We ran r2SCAN+rVV10 on copper substituting for magnesium (Cu_Mg) in rhombohedral MgLa2SiO6 [R-3, #148] (substituted fraction x = 1/7) (remark: doubtful: the run may have ended in a false, metastable or unconverged electronic or spin state) and found that its substitution energy is 5.57 eV.
We ran DFT (LDA) on a neutral hydrogen vacancy defect (Vac_H) (site 1 of 2) in orthorhombic Rb2H2SeO2Cl4 [Cmc21, #36] (44 atoms/cell) and found that its net spin moment of the cell is 1 μB and its largest spin moment on one atom is 0.610 μB.
We ran DFT (LDA) on neutral antisite silicon on the cobalt sublattice (Si_Co) (site 2 of 2) in orthorhombic RuCo3Si8 [Fmmm, #69] (24 atoms/cell) and found that its density of states within about 0.4 eV of the Fermi level is 0.322 states/eV per atom.
We ran hybrid DFT (HSE06) on the (11-20) surface of CoPdNi2 [R3m] (5.1 Å film) (remark: doubtful: it includes the strain energy of another functional's geometry) and found that its surface energy is 1.30 J/m2.
When the (010) surface plane of monoclinic Ni3CuSn3 [Cm, #8] (slab thickness = 6.1 Å) is calculated with hybrid DFT (HSE06), the theoretical band gap is 0.00 eV.
We ran MACE-MPA-0 (machine-learned potential) on Pb substituting for Si in BaAu3Si [P21/m] (1 in 6) and found that its substitution energy is 0.95 eV.
When UPdAu4 [F-43m] is calculated with SevenNet-0 (machine-learned potential), the volume is 19.9 Å³/atom.
When the (100) surface of Rb2SrSn2Se4 [C2/m] (7.9 Å film) is calculated with PET-MAD-S 1.6 (machine-learned potential), the surface energy is 0.19 J/m2.
We ran r2SCAN+rVV10 on antimony substituting for platinum (Sb_Pt) in triclinic TiSnPt2Se8 [P-1, #2] (substituted fraction x = 1/4) and found that its density of states within about 0.4 eV of the Fermi level is 0.249 states/eV per atom.
We ran DFT (r2SCAN) on the (110) surface plane of tetragonal Ti5Mo3 [P4/mmm, #123] (slab thickness = 6.7 Å) and found that its surface energy is 2.21 J/m2.
We ran DFT-PBEsol on a neutral magnesium vacancy defect (Vac_Mg) (site 1 of 2) in trigonal magnesium carbonate (MgCO3) [P321, #150] (45-atom supercell, referenced to the pure elements) and found that its defect formation energy is 8.78 eV.
When the (110) surface plane of tetragonal Au2AgZn [P4/mmm, #123] (slab thickness = 4.2 Å) is calculated with WC (remark: doubtful), the density of states within about 0.2 eV of the Fermi level is 0.230 states/eV per atom.
When indium substituting for tin (In_Sn) in cubic WSnO4 [P213, #198] (substituted fraction x = 1/4) is calculated with PBE0 (remark: doubtful), the theoretical widest gap near the Fermi level is 2.300 eV. Experimentally, undoped WSnO4 (β, P213) has an optical gap of 2.91 eV (powder, microcubes).
We ran hybrid DFT (HSE06) on tetragonal LaPd2SbP [P4/nmm, #129] (remark: doubtful) and found that its density of states within about 0.2 eV of the Fermi level is 0.274 states/eV per atom.
We ran PET-OMat-S (machine-learned potential) on triclinic ZnGa2S2Se2 [P1, #1] and found that its bulk modulus is 40 GPa.
When neutral interstitial gallium (Ga_i) in tetragonal SrPd2ZnGa [I-4m2, #119] (25 atoms/cell) is calculated with hybrid DFT (HSE06), the density of states within about 0.4 eV of the Fermi level is 0.366 states/eV per atom.